DFT results

α-Al2O3 (0001) (hydroxylated, bridging OH: 15.3 nm⁻²), C atom (in a molecule with no bond to the surface; bonded to O and Co; one of 2 alike) of intact adsorbed CoCp(CO)2, coverage 0.73 per nm² by r2SCAN ΔSCF on r2SCAN+rVV10 geometries (remark: not checked against measurements; less sure, as electrons probably drifted into a level that the hole pulls down) -> core-level C 1s binding-energy shift (relative to C bonded to O and Co in gaseous CoCp(CO)2) -0.70 eV, final-state (screening) part of the C 1s shift (relative to C bonded to O and Co in gaseous CoCp(CO)2) -0.83 eV
rutile GeO2 (P42/mnm) doped with Sn on 4.17% of the Ge sites (1.5×10²¹ cm⁻³), periodic array of neutral dopants, at the undoped r2SCAN lattice, no spin-orbit coupling by LAK on r2SCAN geometries (remark: not checked against measurements) -> number of free carriers per dopant in the host's bands 0.00
O vacancy near the a-Al2O3/monolayer-MoS2 interface, 3.8 Å into the amorphous Al2O3 from interface 2, at a site bonded to 3 Al by HISS (remark: one site in one model; shallow levels aren't counted; a nearby site is lower; a lower state of another sort isn't counted; a lower structure may be missing) -> stable charge across the gap of monolayer MoS2 2 e
HfSiO4 (I41/amd), Si on Hf's site next to Si on Hf's site, charge +1, spin 1/2, about C1 symmetry, nucleus: Si with 4 O at 1.59 to 1.68 Å, part of the defect, 3.97 Å from the atom with the most spin by DD-PBE0 on HSE06 geometries -> net spin on the atom (in its Voronoi cell) 0.000 electrons
amorphous In-Ga-Zn-O (In:Ga:Zn = 3:2:1), O atom (bonded to 1 In and 2 Ga; 3.68 Å from the defect) at an O vacancy (charge 0; the missing O was bonded to 1 In and 2 Ga; nearest metals In at 1.7 Å, Ga at 1.8 Å, Ga at 2.6 Å, Ga at 3.1 Å and In at 3.8 Å) by LAK on r2SCAN geometries (remark: such values missed their lab check; a learned potential made the glass) -> quadrupole coupling C_Q of ¹⁷O 4.79 MHz
the reaction CH3OH* → CH3O* + H* on Al-terminated D023-ZrAl3(110) by r2SCAN+rVV10//rev-vdW-DF2 (remark: the same calculation in rev-vdW-DF2 missed its lab check) -> activation barrier from the adsorbed reactant 0.51 eV, energy of the transition state relative to the gas-phase reactant -0.36 eV
amorphous ternary oxide containing indium and zinc in a mole ratio of 1 to 2, O atom (bonded to 2 In and 2 Zn; 3.41 Å from the defect) at an O vacancy with one H 2.9 Å away (charge -1; as H on metal; the missing O was bonded to 4 Zn; the metals nearest to the vacant site are Zn at 1.5 Å, Zn at 1.6 Å, Zn at 1.8 Å, Zn at 2.3 Å and Zn at 3.2 Å) by r²SCAN (remark: not checked against measurements; a learned potential made the glass; it may ionize in a larger cell; metals trap two of the electrons, and in HSE06 such forms are almost never as stable as charge +1; without the cell's charged background, about 0.2 eV higher per unit of positive charge; with the core hole its sign may differ) -> initial-state O 1s binding-energy shift (relative to its element's mean in the defect-free film) -0.17 eV, initial-state O 1s binding-energy shift (relative to the same atom without the defect) -0.14 eV
interstitial N near the interface of amorphous Al2O3 on amorphous InGa3Zn2O8, 0.7 Å into the amorphous InGa3Zn2O8 from interface 2, bonded to 1 In + 2 O at charge +3, bonded to 1 Ga + 1 O + 2 Zn at charge -1, Fermi level at the VBM of amorphous InGa3Zn2O8, against N2 molecules by HISS (remark: one site in one model; not checked against measurements) -> formation energy (charge 0) 3.00 eV, formation energy (charge -1) 6.85 eV
wurtzite GaN (P63mc), Li on Ga's site next to a vacancy of N, charge -1 by r²SCAN (remark: the vacancy's electrons may be shared out unevenly) -> Bader charge of N (mean over 3 atoms 2.4 Å from the defect's centre) -1.67 e, Bader charge of Ga (one atom 2.4 Å from the defect's centre) 1.19 e, Bader charge of Ga (mean over 2 atoms 2.5 Å from the defect's centre) 1.19 e, Bader charge of Ga (mean over 5 atoms 3.3 Å from the defect's centre) 1.61 e, Bader charge of N (mean over 5 atoms 3.3 Å from the defect's centre) -1.60 e, Bader charge of Ga (mean over 3 atoms 3.9 Å from the defect's centre) 1.60 e
SiH4/HfSi(210) adsorption system (Si-terminated surface, crystal axes chosen so that b < c < a) by r2SCAN+rVV10//rev-vdW-DF2 (remark: the same calculation in rev-vdW-DF2 missed its lab check) -> adsorption energy (negative if bound) -1.31 eV
magnesium monoxide, B(Mg)–Ti(Mg), charge +1, C1 symmetry, atom: the defect's B, with 3 O and 3 Mg as neighbours by r²SCAN -> on-site force constant (stiffest axis, with all other atoms held) 43.3 eV/Å², on-site force constant (middle axis, with all other atoms held) 40.0 eV/Å², on-site force constant (softest axis, with all other atoms held) 16.6 eV/Å²
bilayer of GaSe-type Ga2SSe (S-Ga-Ga-Se from the bottom) in AbbA CbbC stacking, sites lettered from the bottom, anions in capitals by DFT-LDA (remark: not checked against measurements) -> energy relative to AbbA BaaB stacking 1.92 meV per unit cell, interlayer spacing between the facing atomic planes 3.038 Å, electrostatic potential step (vacuum above minus below) 408.6 mV, interlayer shear mode of rigid layers 15.4 cm-1, interlayer breathing mode of rigid layers 25.2 cm-1